First-principles data

Zn2SrCs2SeS3 [Cm] / optB86b-vdW (remark: doubtful: it includes the strain energy of another functional's geometry) / energy of mixing from Cs2SrZn2Se4 and Cs2SrZn2S4 in the C2/m structure -1.684 meV/atom